Relaxed structures from a DFT study of a neutral Sb atom on N's site in clean InN(0001)-2×2 with In adatoms

They can include metastable forms and reference structures, such as a clean host or a free molecule. Learned potentials proposed many of the starting structures, and made any amorphous part.

A slab (B3F9H9In63N59Sb), relaxed in r2SCAN+rVV10 with the first 45 atoms held:
144
Lattice="12.2549 0 0 -6.1275 10.6131 0 0 0 30" pbc="T T F"
F 0.753 0.077 6
F 2.754 1.078 6
F 8.748 2.382 6
F 6.88 3.615 6
F 8.882 4.616 6
F 2.62 5.92 6
F 0.753 7.153 6
F 2.754 8.154 6
F -3.507 9.457 6
B 2.042 0 6.457
B 8.17 3.538 6.457
B 2.042 7.075 6.457
H 8.17 0 6.987
H -1.021 1.769 6.987
H 5.106 1.769 6.987
H 2.042 3.538 6.987
H -1.021 5.307 6.987
H 5.106 5.307 6.987
H -4.085 7.075 6.987
H -1.021 8.844 6.987
H 5.106 8.844 6.987
N 2.042 0 7.997
N 8.17 0 7.997
N -1.021 1.769 7.997
N 5.106 1.769 7.997
N 2.042 3.538 7.997
N 8.17 3.538 7.997
N -1.021 5.307 7.997
N 5.106 5.307 7.997
N -4.085 7.075 7.997
N 2.042 7.075 7.997
N -1.021 8.844 7.997
N 5.106 8.844 7.997
In 4.085 0 8.685
In 10.213 0 8.685
In 1.021 1.769 8.685
In 7.149 1.769 8.685
In -2.042 3.538 8.685
In 4.085 3.538 8.685
In 1.021 5.307 8.685
In 7.149 5.307 8.685
In -2.043 7.075 8.685
In 4.085 7.075 8.685
In -5.106 8.844 8.685
In 1.021 8.844 8.685
N 10.212 0.004 10.834
N 1.016 1.778 10.842
N 7.147 1.76 10.846
N -2.034 3.534 10.846
N 4.083 3.539 10.835
N 1.021 5.3 10.845
N 7.143 5.312 10.842
N -2.042 7.076 10.835
N 4.091 7.073 10.846
N 7.145 8.837 10.846
N 1.018 8.853 10.843
N -2.035 10.611 10.848
In 2.039 0.005 11.53
In 5.107 1.769 11.547
In 8.169 3.539 11.53
In -1.019 5.303 11.545
In 2.04 7.079 11.536
In 5.103 8.844 11.545
In -1.017 1.769 11.562
In 2.04 3.536 11.557
In 5.108 5.308 11.556
In 8.167 7.071 11.552
In -1.015 8.844 11.557
In 2.042 10.61 11.557
N 2.034 0.01 13.699
N -1.011 1.766 13.722
N 5.106 1.772 13.703
N 2.041 3.537 13.715
N 8.168 3.541 13.697
N -1.018 5.302 13.697
N 5.109 5.305 13.715
N 2.035 7.085 13.704
N 8.165 7.065 13.708
N -1.01 8.841 13.716
N 5.098 8.847 13.697
N 2.045 10.61 13.715
In 4.081 0 14.376
In 1.027 1.776 14.443
In 7.15 1.77 14.39
In -2.043 3.539 14.393
In 4.083 3.537 14.399
In 1.02 5.311 14.401
In 7.147 5.299 14.43
In -2.042 7.066 14.385
In 4.081 7.078 14.393
In 7.141 8.843 14.376
In 1.029 8.851 14.442
In 4.087 10.611 14.409
N 4.083 0 16.538
N -2.044 7.057 16.536
N 7.133 8.835 16.529
N 1.039 1.79 16.631
N 7.136 1.767 16.552
N -2.039 3.538 16.55
N 4.089 3.525 16.558
N 1.017 5.312 16.56
N 7.141 5.293 16.612
N 4.081 7.079 16.55
N 1.031 8.87 16.631
N 4.09 10.611 16.566
In 5.1 1.757 17.249
In -4.075 7.096 17.231
In -1.057 8.832 17.227
In -4.079 10.575 17.229
In 8.197 0.054 17.3
In 11.214 1.772 17.258
In 8.187 3.502 17.263
In 2.073 3.59 17.3
In -1.024 5.304 17.277
In 5.066 5.306 17.261
In 2.054 7.06 17.259
In 5.106 8.84 17.277
N -1.012 1.776 19.434
N 8.25 3.534 19.43
N -1.036 5.297 19.406
N 5.063 5.375 19.429
N -4.077 7.092 19.406
N 2.043 7.087 19.435
N -1.047 8.7 19.387
N 5.105 8.826 19.406
N -4.199 10.518 19.389
N 8.304 0.01 19.49
N 1.982 3.66 19.49
In 1.077 1.786 19.779
In 7.142 5.295 19.767
In 1.007 8.901 19.779
Sb 5.047 1.666 20.103
In 10.331 0.008 20.32
In -1.984 3.529 20.284
In 0.969 5.414 20.324
In -2.084 6.988 20.288
In 4.048 7.122 20.284
In 7.093 8.765 20.291
In -2.415 9.969 20.491
In 7.762 1.773 20.691
In 3.781 4.07 20.687
In -1.04 5.264 22.361
In 5.076 8.808 22.36
In 6.172 3.616 22.55

A slab (B3F9H9In63N59Sb), relaxed in r2SCAN+rVV10 with the first 45 atoms held:
144
Lattice="12.2549 0 0 -6.1275 10.6131 0 0 0 30" pbc="T T F"
F 0.753 0.077 6
F 2.754 1.078 6
F 8.748 2.382 6
F 6.88 3.615 6
F 8.882 4.616 6
F 2.62 5.92 6
F 0.753 7.153 6
F 2.754 8.154 6
F -3.507 9.457 6
B 2.042 0 6.457
B 8.17 3.538 6.457
B 2.042 7.075 6.457
H 8.17 0 6.987
H -1.021 1.769 6.987
H 5.106 1.769 6.987
H 2.042 3.538 6.987
H -1.021 5.307 6.987
H 5.106 5.307 6.987
H -4.085 7.075 6.987
H -1.021 8.844 6.987
H 5.106 8.844 6.987
N 2.042 0 7.997
N 8.17 0 7.997
N -1.021 1.769 7.997
N 5.106 1.769 7.997
N 2.042 3.538 7.997
N 8.17 3.538 7.997
N -1.021 5.307 7.997
N 5.106 5.307 7.997
N -4.085 7.075 7.997
N 2.042 7.075 7.997
N -1.021 8.844 7.997
N 5.106 8.844 7.997
In 4.085 0 8.685
In 10.213 0 8.685
In 1.021 1.769 8.685
In 7.149 1.769 8.685
In -2.042 3.538 8.685
In 4.085 3.538 8.685
In 1.021 5.307 8.685
In 7.149 5.307 8.685
In -2.043 7.075 8.685
In 4.085 7.075 8.685
In -5.106 8.844 8.685
In 1.021 8.844 8.685
N 4.098 0.002 10.843
N 1.019 1.781 10.84
N 7.145 1.762 10.849
N -2.034 3.542 10.843
N 4.084 3.541 10.833
N 1.02 5.3 10.843
N 7.14 5.312 10.846
N -2.042 7.077 10.838
N 4.09 7.069 10.846
N 1.017 8.848 10.846
N 7.144 8.834 10.847
N 4.083 10.612 10.836
In 2.044 0.004 11.516
In -1.019 1.773 11.543
In 8.172 3.542 11.531
In 2.041 7.073 11.538
In 5.102 8.836 11.549
In 5.103 1.774 11.552
In 2.044 3.541 11.557
In -1.014 5.305 11.552
In 5.105 5.305 11.565
In 8.168 7.069 11.555
In -1.019 8.849 11.557
In 2.037 10.609 11.556
N 2.045 0.011 13.677
N -1.014 1.775 13.694
N 5.094 1.783 13.707
N 2.046 3.541 13.711
N 8.178 3.546 13.7
N -1.006 5.305 13.706
N 5.102 5.3 13.725
N 2.04 7.069 13.708
N 8.168 7.063 13.717
N 5.097 8.831 13.706
N -1.019 8.854 13.717
N 2.035 10.604 13.717
In 4.077 0.014 14.402
In 10.221 0.007 14.373
In 1.026 1.772 14.401
In 7.141 1.778 14.374
In -2.031 3.54 14.402
In 4.073 3.539 14.438
In 1.029 5.3 14.429
In 7.14 5.296 14.424
In -2.033 7.07 14.382
In 4.076 7.065 14.421
In 1.021 8.829 14.424
In -5.103 8.858 14.363
N 10.23 0.012 16.523
N 7.138 1.78 16.531
N -2.028 7.071 16.536
N -5.105 8.867 16.515
N 4.073 0.032 16.564
N 1.026 1.775 16.555
N -2.01 3.544 16.565
N 4.057 3.538 16.601
N 1.035 5.283 16.595
N 7.134 5.289 16.611
N 4.072 7.054 16.597
N 1.015 8.821 16.611
In 8.188 0.023 17.168
In 8.207 3.504 17.225
In -4.077 7.105 17.166
In 5.11 8.85 17.2
In -1.067 8.86 17.222
In 2.026 0.013 17.276
In -1.001 1.763 17.275
In 5.113 1.788 17.293
In -1.007 5.322 17.295
In 5.075 5.284 17.316
In 2.038 7.036 17.319
In 2.025 3.511 17.363
N 8.174 0.039 19.33
N -4.056 7.101 19.327
N 5.11 8.85 19.327
N 11.145 1.706 19.42
N 5.214 1.793 19.423
N 8.264 3.508 19.416
N -1.054 5.413 19.425
N -1.092 8.91 19.414
N -4.094 10.502 19.421
N 5.178 5.358 19.526
N 2.052 7.162 19.528
In 7.274 5.308 19.836
In 0.96 8.951 19.84
In 4.036 0.104 20.117
In -1.924 3.548 20.119
Sb 1.992 3.461 20.219
In 4.118 7.131 20.185
In -2.106 7.188 20.246
In 7.159 8.737 20.166
In 3.987 10.57 20.16
In 7.276 1.771 20.25
In 0.642 1.108 20.613
In 4.684 3.571 20.703
In 0.747 5.849 20.716
In 5.254 9.108 22.225
In 5.421 1.317 22.371
In -1.586 5.362 22.373

A slab (B3F9H9In63N59Sb), relaxed in r2SCAN+rVV10 with the first 45 atoms held:
144
Lattice="12.2549 0 0 -6.1275 10.6131 0 0 0 30" pbc="T T F"
F 0.753 0.077 6
F 2.754 1.078 6
F 8.748 2.382 6
F 6.88 3.615 6
F 8.882 4.616 6
F 2.62 5.92 6
F 0.753 7.153 6
F 2.754 8.154 6
F -3.507 9.457 6
B 2.042 0 6.457
B 8.17 3.538 6.457
B 2.042 7.075 6.457
H 8.17 0 6.987
H -1.021 1.769 6.987
H 5.106 1.769 6.987
H 2.042 3.538 6.987
H -1.021 5.307 6.987
H 5.106 5.307 6.987
H -4.085 7.075 6.987
H -1.021 8.844 6.987
H 5.106 8.844 6.987
N 2.042 0 7.997
N 8.17 0 7.997
N -1.021 1.769 7.997
N 5.106 1.769 7.997
N 2.042 3.538 7.997
N 8.17 3.538 7.997
N -1.021 5.307 7.997
N 5.106 5.307 7.997
N -4.085 7.075 7.997
N 2.042 7.075 7.997
N -1.021 8.844 7.997
N 5.106 8.844 7.997
In 4.085 0 8.685
In 10.213 0 8.685
In 1.021 1.769 8.685
In 7.149 1.769 8.685
In -2.042 3.538 8.685
In 4.085 3.538 8.685
In 1.021 5.307 8.685
In 7.149 5.307 8.685
In -2.043 7.075 8.685
In 4.085 7.075 8.685
In -5.106 8.844 8.685
In 1.021 8.844 8.685
N 10.211 0.002 10.842
N 1 1.753 10.835
N 7.174 1.757 10.838
N 1.001 5.321 10.837
N 7.172 5.317 10.835
N -2.044 7.078 10.842
N 4.082 7.1 10.837
N -2.045 10.585 10.838
N -2.04 3.536 10.853
N 4.084 3.539 10.859
N 1.018 8.849 10.85
N 7.15 8.84 10.853
In 5.133 1.722 11.486
In 1.987 3.535 11.494
In 5.136 5.354 11.493
In 2.043 0.003 11.56
In 11.227 1.771 11.574
In 8.167 3.539 11.56
In -1.032 5.305 11.565
In -4.084 7.082 11.574
In 2.041 7.078 11.556
In -1.012 8.837 11.576
In 5.114 8.853 11.565
In 2.044 10.601 11.576
N 5.139 1.712 13.63
N 1.976 3.533 13.642
N 5.144 5.363 13.641
N 2.054 0.026 13.739
N -1.021 1.778 13.735
N 8.142 3.541 13.738
N -1.033 5.299 13.721
N 2.05 7.061 13.733
N 8.162 7.08 13.735
N -1.005 8.84 13.738
N 5.118 8.85 13.721
N 2.038 10.596 13.738
In 4.086 3.539 13.998
In 4.101 0.001 14.443
In 10.216 0 14.408
In 7.14 1.756 14.442
In 10.192 3.539 14.434
In 1.009 5.298 14.431
In -2.044 7.073 14.408
In 4.098 7.082 14.431
In -5.097 8.863 14.434
In 1.016 1.78 14.473
In 7.142 5.316 14.473
In 1.032 8.824 14.471
N 10.225 0.003 16.554
N 7.25 1.68 16.609
N 10.156 3.539 16.599
N 0.885 5.367 16.595
N -2.053 7.066 16.554
N 4.099 7.224 16.595
N -5.08 8.893 16.598
N -2.018 10.479 16.611
N 0.905 1.722 16.666
Sb 4.106 3.496 16.668
N 7.246 5.382 16.667
N 1.049 8.793 16.664
In 2.087 0.018 17.338
In 11.108 1.764 17.325
In 8.131 3.507 17.337
In -1.139 5.32 17.342
In 2.087 6.997 17.332
In -4.019 7.181 17.326
In -1.01 8.729 17.323
In 5.153 8.954 17.343
In 2.134 10.545 17.32
In 1.587 3.583 17.5
In 5.292 5.722 17.497
In 5.365 1.319 17.557
N 8.185 0.005 19.51
N 11.165 1.75 19.507
N 8.181 3.484 19.539
N -1.007 5.295 19.451
N 2.097 6.981 19.524
N -4.036 7.125 19.508
N -1.033 8.833 19.514
N 5.109 8.828 19.453
N -4.045 10.578 19.539
N 5.167 1.661 19.695
N 1.951 3.527 19.699
In 4.099 3.512 19.706
N 5.159 5.382 19.695
In 1.052 8.793 19.877
In 0.955 1.681 20.022
In 7.256 5.319 20.018
In -2.021 3.532 20.348
In -2.018 7.076 20.374
In 7.143 8.823 20.351
In 4.07 10.592 20.372
In 7.247 1.752 20.477
In 0.985 5.348 20.497
In 4.069 7.13 20.499
In -2.08 10.521 20.478
In -1.142 5.297 22.379
In 5.173 8.953 22.388
In 5.647 0.836 22.759

A slab (B3F9H9In63N59Sb), relaxed in r2SCAN+rVV10 with the first 45 atoms held:
144
Lattice="12.2549 0 0 -6.1275 10.6131 0 0 0 30" pbc="T T F"
F 0.753 0.077 6
F 2.754 1.078 6
F 8.748 2.382 6
F 6.88 3.615 6
F 8.882 4.616 6
F 2.62 5.92 6
F 0.753 7.153 6
F 2.754 8.154 6
F -3.507 9.457 6
B 2.042 0 6.457
B 8.17 3.538 6.457
B 2.042 7.075 6.457
H 8.17 0 6.987
H -1.021 1.769 6.987
H 5.106 1.769 6.987
H 2.042 3.538 6.987
H -1.021 5.307 6.987
H 5.106 5.307 6.987
H -4.085 7.075 6.987
H -1.021 8.844 6.987
H 5.106 8.844 6.987
N 2.042 0 7.997
N 8.17 0 7.997
N -1.021 1.769 7.997
N 5.106 1.769 7.997
N 2.042 3.538 7.997
N 8.17 3.538 7.997
N -1.021 5.307 7.997
N 5.106 5.307 7.997
N -4.085 7.075 7.997
N 2.042 7.075 7.997
N -1.021 8.844 7.997
N 5.106 8.844 7.997
In 4.085 0 8.685
In 10.213 0 8.685
In 1.021 1.769 8.685
In 7.149 1.769 8.685
In -2.042 3.538 8.685
In 4.085 3.538 8.685
In 1.021 5.307 8.685
In 7.149 5.307 8.685
In -2.043 7.075 8.685
In 4.085 7.075 8.685
In -5.106 8.844 8.685
In 1.021 8.844 8.685
N 4.115 3.542 10.825
N -2.052 3.563 10.835
N 1.004 5.327 10.835
N -2.042 7.074 10.843
N 7.133 8.808 10.834
N -2.003 10.609 10.835
N 4.066 10.589 10.825
N 1.017 1.776 10.868
N 7.142 1.761 10.854
N 7.144 5.315 10.851
N 4.095 7.078 10.854
N 1.016 8.852 10.851
In 11.179 1.77 11.483
In 2.069 3.585 11.483
In -4.058 10.566 11.456
In 5.106 1.768 11.581
In 8.159 3.539 11.552
In -1.021 5.305 11.581
In 5.113 5.316 11.577
In 2.047 7.086 11.551
In 8.173 7.066 11.577
In -1.015 8.837 11.577
In 5.108 8.845 11.58
In 2.031 10.612 11.577
N 11.166 1.766 13.624
N 2.079 3.595 13.624
N -4.05 10.552 13.606
N 8.163 0.003 13.738
N 5.078 1.769 13.746
N 8.161 3.534 13.721
N -1.008 5.284 13.746
N 5.107 5.314 13.737
N -4.075 7.069 13.737
N 2.05 7.081 13.72
N -1.02 8.832 13.738
N 5.12 8.87 13.744
In 1.024 1.764 13.983
In 7.129 1.771 14.435
In 10.205 3.518 14.444
In 1.042 5.303 14.444
In 7.151 5.304 14.436
In -2.031 7.056 14.443
In 4.094 7.095 14.433
In 1.024 8.841 14.437
In -5.087 8.852 14.446
In -2.059 10.599 14.445
In 10.209 0.017 14.455
In 4.071 3.55 14.453
Sb 1.021 1.764 16.65
N 7.09 1.768 16.601
N 4.177 3.615 16.613
N 10.098 3.576 16.607
N 7.149 5.306 16.611
N 1.044 5.425 16.606
N -2.013 7.024 16.606
N 4.115 7.126 16.595
N 7.171 8.726 16.608
N 1.024 8.843 16.611
N -1.952 10.533 16.607
N 3.972 10.571 16.614
In 8.084 0.01 17.318
In 5.048 1.766 17.337
In 8.082 3.527 17.317
In -0.991 5.253 17.336
In 5.14 5.39 17.317
In -4.033 7.006 17.318
In 2.099 7.144 17.319
In -0.984 8.763 17.316
In 5.135 8.891 17.346
In 10.779 1.768 17.543
In 2.268 3.93 17.539
In -3.857 10.216 17.544
N 8.184 0.029 19.513
N 5.078 1.766 19.459
N 8.177 3.515 19.51
N -1.007 5.279 19.458
N 5.08 5.316 19.507
N -4.066 7.101 19.513
N 2.066 7.054 19.508
N -1.042 8.838 19.51
N 5.12 8.865 19.461
N 11.125 1.771 19.692
N 2.099 3.634 19.693
N -4.026 10.518 19.694
In 1.023 1.768 19.761
In 7.147 5.312 19.954
In 1.029 8.844 19.954
In 7.144 1.77 20.307
In -2.036 7.07 20.305
In 4.148 3.556 20.42
In 10.168 3.577 20.438
In 1.007 5.369 20.426
In 4.087 7.076 20.351
In 7.129 8.794 20.446
In -1.984 10.591 20.439
In 4.054 10.57 20.442
In 5.168 1.769 22.371
In -1.055 5.361 22.372
In 5.064 8.771 22.38

A slab (B3F9H9In63N59Sb), relaxed in r2SCAN+rVV10 with the first 45 atoms held:
144
Lattice="12.2549 0 0 -6.1275 10.6131 0 0 0 30" pbc="T T F"
F 0.753 0.077 6
F 2.754 1.078 6
F 8.748 2.382 6
F 6.88 3.615 6
F 8.882 4.616 6
F 2.62 5.92 6
F 0.753 7.153 6
F 2.754 8.154 6
F -3.507 9.457 6
B 2.042 0 6.457
B 8.17 3.538 6.457
B 2.042 7.075 6.457
H 8.17 0 6.987
H -1.021 1.769 6.987
H 5.106 1.769 6.987
H 2.042 3.538 6.987
H -1.021 5.307 6.987
H 5.106 5.307 6.987
H -4.085 7.075 6.987
H -1.021 8.844 6.987
H 5.106 8.844 6.987
N 2.042 0 7.997
N 8.17 0 7.997
N -1.021 1.769 7.997
N 5.106 1.769 7.997
N 2.042 3.538 7.997
N 8.17 3.538 7.997
N -1.021 5.307 7.997
N 5.106 5.307 7.997
N -4.085 7.075 7.997
N 2.042 7.075 7.997
N -1.021 8.844 7.997
N 5.106 8.844 7.997
In 4.085 0 8.685
In 10.213 0 8.685
In 1.021 1.769 8.685
In 7.149 1.769 8.685
In -2.042 3.538 8.685
In 4.085 3.538 8.685
In 1.021 5.307 8.685
In 7.149 5.307 8.685
In -2.043 7.075 8.685
In 4.085 7.075 8.685
In -5.106 8.844 8.685
In 1.021 8.844 8.685
N 10.222 0.006 10.844
N 7.209 1.757 10.809
N 4.055 3.59 10.799
N -2.052 7.071 10.844
N -2.062 10.555 10.809
N 1.038 1.775 10.866
N -2.024 3.527 10.855
N 1.022 5.307 10.855
N 7.135 5.294 10.866
N 4.085 7.076 10.855
N 7.149 8.823 10.855
N 1.008 8.866 10.865
In 5.108 1.766 11.252
In -1.001 1.768 11.587
In 2.038 3.546 11.601
In 8.183 3.534 11.575
In -1.02 5.304 11.554
In 5.1 5.315 11.601
In 2.035 7.088 11.562
In 8.161 7.057 11.587
In -1.026 8.833 11.6
In 5.108 8.842 11.554
In -4.088 10.6 11.575
In 2.055 10.611 11.6
N 8.295 3.599 13.749
N -1.021 5.307 13.707
N 2.016 7.121 13.742
N 5.105 8.846 13.707
N -4.201 10.536 13.748
N -0.968 1.766 13.758
N 1.928 3.612 13.765
N 5.099 5.444 13.766
N 8.146 7.029 13.757
N -1.028 8.703 13.764
N 2.168 10.549 13.764
Sb 5.104 1.774 13.852
In 1.07 1.765 14.505
In -1.938 3.551 14.466
In 7.128 5.263 14.504
In 0.958 5.393 14.466
In -2.083 6.975 14.475
In 4.042 7.175 14.465
In 7.085 8.761 14.466
In 1.001 8.881 14.505
In 4.191 10.598 14.475
In 7.598 1.771 14.632
In 3.86 3.928 14.644
In -2.268 10.225 14.629
N -2.023 3.54 16.629
N 1.01 5.321 16.63
N -2.049 7.056 16.635
N 4.078 7.093 16.629
N 7.137 8.829 16.629
N 4.104 10.609 16.636
N 1.029 1.768 16.697
N 7.148 5.301 16.695
N 1.02 8.849 16.697
N 7.242 1.768 16.756
N 4.039 3.618 16.765
N -2.089 10.531 16.752
In 5.106 1.765 17.254
In 11.21 1.769 17.36
In 2.003 3.575 17.42
In 8.222 3.552 17.416
In -1.02 5.304 17.383
In 5.096 5.361 17.415
In -4.072 7.098 17.363
In 2.056 7.053 17.362
In -1.034 8.792 17.415
In 5.107 8.842 17.383
In -4.122 10.574 17.416
In 2.094 10.599 17.42
N 5.106 1.765 19.384
N 11.191 1.77 19.545
N -1.019 5.305 19.483
N 2.067 7.038 19.546
N 5.106 8.844 19.483
N 8.202 0.011 19.6
N 8.205 3.535 19.591
N 2.036 3.57 19.601
N 5.09 5.336 19.591
N -4.059 7.119 19.551
N -1.04 8.82 19.589
N -4.094 10.583 19.59
In 1.005 1.769 19.995
In 7.163 5.328 19.996
In 1.033 8.829 19.994
In 4.091 0.007 20.338
In 7.129 1.778 20.321
In 4.105 3.525 20.312
In 10.235 0.001 20.407
In -2.024 3.536 20.416
In 1.013 5.326 20.411
In -2.043 7.061 20.409
In 4.077 7.089 20.418
In 7.139 8.835 20.411
In 5.093 1.754 22.307
In -1.025 5.295 22.376
In 5.1 8.838 22.376

A slab (B3F9H9In63N59Sb, net moment 1 μB), relaxed in r2SCAN+rVV10 with the first 45 atoms held:
144
Lattice="12.2549 0 0 -6.1275 10.6131 0 0 0 30" pbc="T T F"
F 0.753 0.077 6
F 2.754 1.078 6
F 8.748 2.382 6
F 6.88 3.615 6
F 8.882 4.616 6
F 2.62 5.92 6
F 0.753 7.153 6
F 2.754 8.154 6
F -3.507 9.457 6
B 2.042 0 6.457
B 8.17 3.538 6.457
B 2.042 7.075 6.457
H 8.17 0 6.987
H -1.021 1.769 6.987
H 5.106 1.769 6.987
H 2.042 3.538 6.987
H -1.021 5.307 6.987
H 5.106 5.307 6.987
H -4.085 7.075 6.987
H -1.021 8.844 6.987
H 5.106 8.844 6.987
N 2.042 0 7.997
N 8.17 0 7.997
N -1.021 1.769 7.997
N 5.106 1.769 7.997
N 2.042 3.538 7.997
N 8.17 3.538 7.997
N -1.021 5.307 7.997
N 5.106 5.307 7.997
N -4.085 7.075 7.997
N 2.042 7.075 7.997
N -1.021 8.844 7.997
N 5.106 8.844 7.997
In 4.085 0 8.685
In 10.213 0 8.685
In 1.021 1.769 8.685
In 7.149 1.769 8.685
In -2.042 3.538 8.685
In 4.085 3.538 8.685
In 1.021 5.307 8.685
In 7.149 5.307 8.685
In -2.043 7.075 8.685
In 4.085 7.075 8.685
In -5.106 8.844 8.685
In 1.021 8.844 8.685
N 10.22 0.007 10.845
N 7.207 1.756 10.811
N 4.055 3.588 10.801
N -2.052 7.071 10.844
N -2.061 10.558 10.812
N 1.038 1.776 10.866
N -2.025 3.527 10.856
N 1.023 5.306 10.856
N 7.134 5.294 10.868
N 4.085 7.075 10.856
N 7.149 8.824 10.854
N 1.009 8.867 10.865
In 5.109 1.767 11.256
In -1.001 1.767 11.585
In 2.039 3.546 11.603
In 8.183 3.533 11.575
In -1.019 5.304 11.55
In 5.099 5.313 11.602
In 2.035 7.088 11.56
In 8.162 7.058 11.582
In -1.024 8.832 11.597
In 5.108 8.842 11.55
In -4.089 10.601 11.571
In 2.054 10.611 11.602
N -1.02 5.308 13.704
N 2.015 7.121 13.742
N 5.105 8.846 13.704
N -4.203 10.538 13.746
N -0.968 1.765 13.758
N 1.929 3.612 13.772
N 8.294 3.597 13.753
N 5.096 5.441 13.771
N 8.148 7.032 13.754
N -1.026 8.702 13.762
N 2.167 10.549 13.77
Sb 5.106 1.776 13.863
In 1.068 1.764 14.503
In -1.935 3.552 14.459
In 7.13 5.267 14.492
In 0.957 5.394 14.463
In -2.081 6.975 14.469
In 4.04 7.177 14.459
In 7.084 8.762 14.46
In 1 8.879 14.504
In 4.192 10.598 14.472
In 7.602 1.769 14.64
In -2.271 10.221 14.619
In 3.857 3.93 14.655
N -2.017 3.544 16.625
N 1.009 5.32 16.63
N -2.045 7.055 16.632
N 4.077 7.1 16.625
N 7.133 8.832 16.625
N 4.103 10.608 16.636
N 1.023 1.764 16.702
N 7.153 5.311 16.688
N 1.019 8.843 16.703
N -2.094 10.523 16.748
N 7.245 1.77 16.782
N 4.039 3.619 16.795
In 5.1 1.75 17.217
In 11.201 1.769 17.361
In 1.986 3.573 17.409
In 8.233 3.571 17.395
In -1.019 5.308 17.388
In 5.107 5.38 17.395
In 2.059 7.046 17.363
In -4.066 7.108 17.352
In -1.036 8.789 17.416
In 5.109 8.845 17.388
In -4.125 10.571 17.414
In 2.1 10.585 17.41
N 5.091 1.728 19.39
N 11.174 1.766 19.547
N -1.011 5.299 19.49
N 2.07 7.023 19.549
N -4.051 7.133 19.538
N 5.097 8.845 19.49
N 8.19 0.004 19.605
N 2.034 3.555 19.606
N 8.213 3.558 19.583
N 5.105 5.35 19.586
N -1.044 8.815 19.593
N -4.102 10.577 19.59
In 0.984 1.754 19.986
In 7.177 5.352 19.996
In 1.028 8.807 19.985
In 4.121 3.528 20.141
In 7.133 1.798 20.167
In -2.012 3.539 20.433
In 1.012 5.318 20.439
In -2.045 7.051 20.418
In 4.072 7.1 20.436
In 7.129 8.827 20.42
In -2.067 10.579 20.371
In 4.1 10.609 20.434
In 5.108 1.735 22.321
In -1.025 5.318 22.402
In 5.118 8.848 22.401

A slab (B3F9H9In63N59Sb), relaxed in r2SCAN+rVV10 with the first 45 atoms held:
144
Lattice="12.2549 0 0 -6.1275 10.6131 0 0 0 30" pbc="T T F"
F 0.753 0.077 6
F 2.754 1.078 6
F 8.748 2.382 6
F 6.88 3.615 6
F 8.882 4.616 6
F 2.62 5.92 6
F 0.753 7.153 6
F 2.754 8.154 6
F -3.507 9.457 6
B 2.042 0 6.457
B 8.17 3.538 6.457
B 2.042 7.075 6.457
H 8.17 0 6.987
H -1.021 1.769 6.987
H 5.106 1.769 6.987
H 2.042 3.538 6.987
H -1.021 5.307 6.987
H 5.106 5.307 6.987
H -4.085 7.075 6.987
H -1.021 8.844 6.987
H 5.106 8.844 6.987
N 2.042 0 7.997
N 8.17 0 7.997
N -1.021 1.769 7.997
N 5.106 1.769 7.997
N 2.042 3.538 7.997
N 8.17 3.538 7.997
N -1.021 5.307 7.997
N 5.106 5.307 7.997
N -4.085 7.075 7.997
N 2.042 7.075 7.997
N -1.021 8.844 7.997
N 5.106 8.844 7.997
In 4.085 0 8.685
In 10.213 0 8.685
In 1.021 1.769 8.685
In 7.149 1.769 8.685
In -2.042 3.538 8.685
In 4.085 3.538 8.685
In 1.021 5.307 8.685
In 7.149 5.307 8.685
In -2.043 7.075 8.685
In 4.085 7.075 8.685
In -5.106 8.844 8.685
In 1.021 8.844 8.685
N 0.982 1.724 10.806
N 4.142 3.54 10.8
N 0.985 5.351 10.81
N -2.044 7.088 10.843
N 1.003 8.857 10.85
N 4.084 10.605 10.845
N 4.078 0.016 10.87
N 7.152 1.768 10.854
N -2.016 3.534 10.869
N 7.151 5.308 10.851
N 4.081 7.057 10.867
N 7.134 8.833 10.855
In 2.038 3.536 11.258
In 5.118 1.771 11.593
In 11.233 1.755 11.607
In 8.181 3.54 11.56
In -1.028 5.318 11.593
In 5.122 5.305 11.599
In 2.03 7.09 11.573
In 8.166 7.073 11.56
In 5.097 8.831 11.58
In -1.028 8.858 11.586
In -4.102 10.607 11.581
In 2.038 10.611 11.56
N 8.21 3.544 13.739
N 8.167 7.065 13.715
N 2.023 7.221 13.746
N 5.078 8.802 13.746
N 2.036 10.605 13.715
N 5.231 1.713 13.753
N 11.13 1.68 13.773
N -1.137 5.39 13.752
N 5.238 5.364 13.763
N -1.039 8.882 13.755
N -4.113 10.483 13.758
Sb 2.028 3.51 13.862
In 4.056 0.04 14.461
In 7.254 1.758 14.464
In -2.001 3.537 14.462
In 7.254 5.317 14.504
In 4.056 7.035 14.468
In -2.108 7.16 14.473
In 7.104 8.743 14.464
In 0.979 8.939 14.505
In 4.015 10.523 14.472
In 4.527 3.539 14.63
In 0.802 5.692 14.62
In 0.79 1.367 14.707
N 4.086 0.003 16.625
N 7.165 1.768 16.626
N -2.045 3.543 16.625
N -2.055 7.09 16.632
N 4.081 7.074 16.634
N 7.138 8.824 16.627
N 4.069 10.595 16.633
N 7.164 5.314 16.692
N 0.975 5.39 16.746
N 1.018 8.863 16.693
N 4.177 3.541 16.754
N 0.973 1.688 16.869
In 2.06 3.573 17.244
In 8.181 0.028 17.387
In 5.138 1.728 17.405
In 11.125 1.763 17.411
In 8.181 3.516 17.362
In -1.073 5.315 17.405
In 5.107 5.35 17.412
In -4.07 7.102 17.387
In 2.075 7.098 17.413
In -1.048 8.846 17.361
In 5.104 8.842 17.372
In -4.039 10.517 17.412
N 5.116 1.745 19.501
N 8.188 3.511 19.546
N 2.062 3.576 19.46
N -1.048 5.304 19.501
N -1.056 8.848 19.545
N 5.106 8.847 19.476
N 8.188 0.043 19.572
N 11.169 1.773 19.583
N 5.088 5.328 19.59
N -4.061 7.116 19.572
N 2.066 7.07 19.591
N -4.052 10.56 19.584
In 1.02 1.769 19.818
In 7.166 5.312 19.978
In 1.014 8.863 19.978
In 4.075 3.53 20.308
In 1.017 5.294 20.317
In 7.154 1.786 20.41
In 10.195 3.535 20.431
In -2.034 7.09 20.408
In 4.089 7.087 20.429
In 7.136 8.846 20.416
In -2.039 10.598 20.433
In 4.089 10.604 20.413
In 5.083 1.795 22.356
In -0.995 5.301 22.355
In 5.098 8.834 22.38
